{"compound": "NiCo2W", "space_group": "No. 139", "system": "(100) surface, 7.2 Å thick film", "method": "DFT-r2SCAN", "surface energy per unit area [J m-2]": 3.4}
{"compound": "CuPd2Ta", "space_group": "No. 123", "system": "(110) surface, 6.0 Å thick film", "method": "EAM (force field)", "surface energy per unit area [J m-2]": 1.6}
{"compound": "Cd3Zn2S5", "space_group": "Imm2", "system": "(100) surface, 4.0 Å film", "method": "PET-OMat-S (machine-learned potential)", "surface energy per unit area [J m-2]": 0.3}
{"compound": "MgScCuZn", "space_group": "F-43m", "system": "(110) surface, 4.5 Å film", "method": "DFT-PBEsol", "surface energy per unit area [J m-2]": 1.3}
{"compound": "GaIn2BiS6", "space_group": "No. 11", "system": "(010) surface, 5.7 Å thick film", "method": "HISS+SOC", "remark": "doubtful: it includes the strain energy of another functional's geometry", "surface energy per unit area [J m-2]": 0.5}
{"compound": "GaNiPtSc", "space_group": "No. 186", "system": "(10-10) surface, 10.8 Å thick film", "method": "HISS+SOC", "remark": "doubtful: it includes the strain energy of another functional's geometry", "surface energy per unit area [J m-2]": 2.1}
{"compound": "TaTiC2", "space_group": "No. 164", "system": "(10-10) surface, 3.6 Å thick film", "method": "SevenNet-l3i5 (machine-learned potential)", "surface energy per unit area [J m-2]": 2.6}
{"compound": "VIr2Al8", "space_group": "Immm", "system": "(001) surface, 16.6 Å film", "method": "DFT-HSE06", "remark": "doubtful: it includes the strain energy of another functional's geometry", "surface energy per unit area [J m-2]": 2.2}
{"compound": "Ti3MoC3N", "space_group": "R3m", "system": "(11-20) surface, 4.5 Å film", "method": "r2SCAN+SOC", "remark": "doubtful: it includes the strain energy of another functional's geometry", "surface energy per unit area [J m-2]": 3.4}
{"compound": "NiCoMo2Si2", "space_group": "No. 160", "system": "(11-20) surface, 5.8 Å thick film", "method": "r2SCAN+rVV10", "surface energy per unit area [J m-2]": 2.2}
{"compound": "Ti4TaC5", "space_group": "No. 87", "system": "(001) surface, 4.3 Å thick film", "method": "DFT-HSE06", "remark": "doubtful: it includes the strain energy of another functional's geometry", "surface energy per unit area [J m-2]": 2.0}
{"compound": "Mn5VNb4", "space_group": "No. 123", "system": "(110) surface, 4.2 Å thick film", "method": "DFT-PBEsol", "remark": "doubtful", "surface energy per unit area [J m-2]": 2.7}
{"compound": "Al2Ga2Rh3", "space_group": "No. 166", "system": "(0001) surface, 13.5 Å thick film", "method": "r2SCAN+SOC", "surface energy per unit area [J m-2]": 1.3}
{"compound": "SrCa2Au3", "space_group": "P4/mmm", "system": "(110) surface, 12.9 Å film", "method": "DFT-r2SCAN", "surface energy per unit area [J m-2]": 0.7}
{"compound": "gamma-TeO2", "system": "(100) surface, 6.4 Å thick film", "method": "SG4", "remark": "doubtful: it includes the strain energy of another functional's geometry", "surface energy per unit area [J m-2]": 0.4}
{"compound": "Zn2Ni2NbTi", "space_group": "No. 164", "system": "(10-10) surface, 14.7 Å thick film", "method": "DFT-r2SCAN", "surface energy per unit area [J m-2]": 2.5}
{"compound": "Ta2MoN3", "space_group": "P-6m2", "system": "(11-20) surface, 8.7 Å film", "method": "DFT-HSE06", "remark": "doubtful: it includes the strain energy of another functional's geometry", "surface energy per unit area [J m-2]": 2.7}
{"compound": "Al4Pd5Ta", "space_group": "No. 123", "system": "(110) surface, 8.4 Å thick film", "method": "PET-OMat-S (machine-learned potential)", "surface energy per unit area [J m-2]": 1.3}
{"compound": "Ag8Sc", "space_group": "No. 139", "system": "(110) surface, 6.1 Å thick film", "method": "HISS", "remark": "doubtful: it includes the strain energy of another functional's geometry", "surface energy per unit area [J m-2]": 0.8}
{"compound": "Rh2BaSb", "space_group": "No. 166", "system": "(11-20) surface, 4.5 Å thick film", "method": "r2SCAN+rVV10+SOC", "surface energy per unit area [J m-2]": 1.2}
{"compound": "BiCsN", "space_group": "No. 12", "system": "(110) surface, 9.2 Å thick film", "method": "vdW-DF3-opt2", "remark": "doubtful: it includes the strain energy of another functional's geometry", "surface energy per unit area [J m-2]": 0.3}
{"compound": "Hg3Cs2Ge2S8", "space_group": "No. 2", "system": "(110) surface, 8.0 Å thick film", "method": "PET-OMAD-S (machine-learned potential)", "surface energy per unit area [J m-2]": 0.2}
{"compound": "RhTa2Zr2", "space_group": "No. 139", "system": "(101) surface, 9.7 Å thick film", "method": "r2SCAN+D3(BJ)", "remark": "doubtful: it includes the strain energy of another functional's geometry", "surface energy per unit area [J m-2]": 2.7}
{"compound": "Ag2Pt3", "space_group": "No. 139", "system": "(110) surface, 7.8 Å thick film", "method": "EAM (force field)", "surface energy per unit area [J m-2]": 1.7}
{"compound": "Zn2Cd3SeTe4", "space_group": "No. 44", "system": "(010) surface, 8.8 Å thick film", "method": "PET-MAD-S 1.6 (machine-learned potential)", "surface energy per unit area [J m-2]": 0.3}
{"compound": "Ni2PtRh", "space_group": "No. 119", "system": "(100) surface, 5.5 Å thick film", "method": "optB88-vdW", "remark": "doubtful: it includes the strain energy of another functional's geometry", "surface energy per unit area [J m-2]": 2.4}
{"compound": "IrIn3", "space_group": "Pnma", "system": "(110) surface, 11.1 Å film", "method": "vdW-DF-C09", "remark": "doubtful: it includes the strain energy of another functional's geometry", "surface energy per unit area [J m-2]": 1.2}
{"compound": "Rh4WMg3", "space_group": "No. 139", "system": "(100) surface, 6.5 Å thick film", "method": "DFT-HSE06", "remark": "doubtful: it includes the strain energy of another functional's geometry", "surface energy per unit area [J m-2]": 2.0}
{"compound": "In2AuNi2", "space_group": "No. 127", "system": "(101) surface, 12.0 Å thick film", "method": "AM05", "remark": "doubtful: it includes the strain energy of another functional's geometry", "surface energy per unit area [J m-2]": 1.5}
{"compound": "ZnZrHfMg", "space_group": "No. 99", "system": "(110) surface, 8.7 Å thick film", "method": "DFT-r2SCAN", "surface energy per unit area [J m-2]": 1.5}
{"compound": "DyAsO4", "space_group": "I41/amd", "system": "(110) surface, 5.0 Å film", "method": "MACE-MPA-0 (machine-learned potential)", "surface energy per unit area [J m-2]": 0.8}
{"compound": "Sn3SeTe2", "space_group": "No. 164", "system": "(11-20) surface, 6.5 Å thick film", "method": "WC", "remark": "doubtful: it includes the strain energy of another functional's geometry", "surface energy per unit area [J m-2]": 0.6}